DFT results

TiCr2MnO8 (Cm) by PBEsol -> computed energy gap 0.0 eV
CsKNa2Te2 (P-3m1), (10-10)-oriented surface, 18.5 Å thick by HSE12 -> computed energy gap 2.2 eV
Ti2CSb (P63/mmc), (10-10)-oriented surface, 5.6 Å thick by HSE06 -> computed energy gap 0.0 eV
inverse Heusler Fe2CoAl, (110)-oriented surface, 6.0 Å thick by HISS -> computed energy gap 0.0 eV
Hf2MnIr2PtAl2 (P-4m2) by vdW-DF3-opt1 -> computed energy gap 0.0 eV
Pd2SeS3 (P21), (100) surface, 5.8 Å film by HSE06 -> computed energy gap 1.6 eV
Ga3TeSeS (Cm), 2D slab, 2 layers thick by HSE06+D3 -> computed energy gap 2.0 eV
GaAlSb2 (Pmn21), (100)-oriented surface, 17.3 Å thick by HSE06 -> computed energy gap 1.3 eV
MgZnGeSiO6 (Cc) by r2SCAN -> computed energy gap 3.8 eV
ZnSnPSb (Cc), (010)-oriented surface, 4.2 Å thick by HISS -> computed energy gap 1.4 eV
Ba4Si5Ge3 (R3) by HSE06 -> computed energy gap 0.4 eV
chalcopyrite CuGaSe2 (I-42d), (110)-oriented surface, 7.9 Å thick by PBEsol -> computed energy gap 1.1 eV; vs observed: bulk CuGaSe2 (chalcopyrite, I-42d): band gap 1.7 eV (298 K)
Cd3ZnS3Se (Cm), (010)-oriented surface, 6.1 Å thick by HSE06 -> computed energy gap 3.0 eV
Mg4Sc5Al (P4/mmm) by HISS -> computed energy gap 0.0 eV
MgZnTe2 (I-42d), (110)-oriented surface, 15.5 Å thick by HSE06 -> computed energy gap 2.9 eV
Cd8O2Se5S (P1) by HSE06 -> computed energy gap 1.3 eV
Zr4Al (I4/m), (110)-oriented surface, 19.8 Å thick by HSE06 -> computed energy gap 0.0 eV
VCu2 (P6/mmm), (10-10)-oriented surface, 14.3 Å thick by HSE06 -> computed energy gap 0.0 eV
ScHf4Rh5 (P4/mmm), (110)-oriented surface, 9.2 Å thick by HISS -> computed energy gap 0.0 eV
Hg2V2O7 (C2/m) by HSE06 -> computed energy gap 3.0 eV
Ba2SrS3, (100)-cut slab, slab thickness ca. 11 Å, Miller indices {110} in the underlying cubic lattice, Ra substitution at the outermost Ba positions by HSE06 -> computed energy gap 2.6 eV
Ag3SF2 (Immm), (010)-oriented surface, 4.9 Å thick by HSE06 -> computed energy gap 0.0 eV
V5Si (Cmmm), (010)-oriented surface, 6.1 Å thick by HSE06 -> computed energy gap 0.0 eV
HfMnIr2 (Fm-3m) by v2-sregTM -> computed energy gap 0.0 eV
MgNb2S4 (Pnnm) by HISS -> computed energy gap 1.1 eV
Mg2CdZn2Se5 (R3m) by r²SCAN+D3(BJ)-ATM -> computed energy gap 1.7 eV
VPd2Ag (P4/mmm), (110)-oriented surface, 3.9 Å thick by r2SCAN -> computed energy gap 0.0 eV
Y2Sc2Ge2N (I4/mmm) by r²SCAN+SOC -> computed energy gap 0.0 eV
Ti6CrIr5 (Cmmm) by HSE06 -> computed energy gap 0.0 eV
FePt4Ni7 (P-1) by PBEsol -> computed energy gap 0.0 eV
CuNiO2 (C2/m) by PBEsol+DMFT -> computed energy gap 0.0 eV; vs observed: CuNiO2 (phase not stated): band gap 2.4 eV (sol-gel film on p-Si)
SrPdZnGe2 (I-4m2), (100) surface, 8.5 Å film by LDA -> computed energy gap 0.0 eV